{"formula": "AlNi2Mg", "sg": "P63/mmc", "xc": "PBEsol", "K_0 [GPa]": 107}
{"formula": "PbGe2Si5", "sg": "P3m1", "xc": "PET-OMat-S (machine-learned potential)", "K_0 [GPa]": 63}
{"formula": "Rb2Sb2STe3", "sg": "P1", "xc": "PET-MAD-S 1.6 (machine-learned potential)", "K_0 [GPa]": 10}
{"formula": "CuSnGe", "sg": "F-43m", "xc": "PBEsol", "K_0 [GPa]": 84}
{"formula": "GaSc2BP4", "sg": "Pm", "xc": "PBEsol", "K_0 [GPa]": 85}
{"formula": "Ba2SCl2", "sg": "P-3m1", "xc": "rVV10", "K_0 [GPa]": 37}
{"formula": "InCu4Au", "sg": "F-43m", "xc": "PBEsol", "K_0 [GPa]": 140}
{"formula": "RhSi2", "sg": "Fm-3m", "xc": "HISS", "K_0 [GPa]": 189}
{"formula": "MgCoRuTa", "sg": "F-43m", "xc": "PBEsol", "K_0 [GPa]": 203}
{"formula": "AlRh2La2Si", "sg": "P4mm", "xc": "HISS", "K_0 [GPa]": 67}
{"formula": "Mo2PtB2", "sg": "Immm", "xc": "MACE-MPA-0 (machine-learned potential)", "K_0 [GPa]": 376}
{"formula": "SrBaNI", "sg": "P-6m2", "xc": "PBEsol", "K_0 [GPa]": 43}
{"formula": "BiMgSbF8", "sg": "Cm", "xc": "rVV10", "K_0 [GPa]": 65}
{"formula": "PbW6Ge2P3", "sg": "Cmm2", "xc": "PBEsol", "K_0 [GPa]": 175}
{"formula": "In2ZnLa3", "sg": "P4/mmm", "xc": "PBEsol", "K_0 [GPa]": 52}
{"formula": "CdCu2SiSeTe3", "sg": "Cm", "xc": "SevenNet-l3i5 (machine-learned potential)", "K_0 [GPa]": 50}
{"formula": "Rh3NiRu4P4", "sg": "P-43m", "xc": "SevenNet-0 (machine-learned potential)", "K_0 [GPa]": 242}
{"formula": "Ir4N", "sg": "Pm-3m", "xc": "vdW-DF-cx", "K_0 [GPa]": 327}
{"formula": "yttrium indium oxide", "sg": "Cm", "xc": "PBEsol", "K_0 [GPa]": 143}
{"formula": "MoLaN2", "sg": "P4/mmm", "xc": "PBEsol", "K_0 [GPa]": 197}
{"formula": "WTi2B2", "sg": "P4/mbm", "xc": "PBEsol", "K_0 [GPa]": 245}
{"formula": "TaZrVN3", "sg": "P3", "xc": "PBEsol", "K_0 [GPa]": 270}
{"formula": "ScPb2NbO6", "sg": "Amm2", "xc": "PET-OMAD-S (machine-learned potential)", "K_0 [GPa]": 104}
{"formula": "Zn3Ni2Rh", "sg": "P4/mmm", "xc": "PBEsol", "K_0 [GPa]": 181}
{"formula": "ZnMg4Se5", "sg": "R-3m", "xc": "PBEsol", "K_0 [GPa]": 68}
{"formula": "GaIn4MgO8", "sg": "R3m", "xc": "MACE-MPA-0 (machine-learned potential)", "K_0 [GPa]": 122}
{"formula": "GaMoB4", "sg": "P6/mmm", "xc": "MACE-MPA-0 (machine-learned potential)", "K_0 [GPa]": 130}
{"formula": "Pb3NbZr2Mg6", "sg": "C2/m", "xc": "MACE-MPA-0 (machine-learned potential)", "K_0 [GPa]": 65}
{"formula": "Al3As2Sb", "sg": "P31m", "xc": "PBEsol", "K_0 [GPa]": 65}
{"formula": "CuZn2Pd5", "sg": "I4/mmm", "xc": "PBEsol", "K_0 [GPa]": 179}
{"formula": "CaSnSe2", "sg": "P4/mmm", "xc": "SevenNet-l3i5 (machine-learned potential)", "K_0 [GPa]": 44}
{"formula": "InMgZr2", "sg": "Pmmm", "xc": "HSE06", "K_0 [GPa]": 87}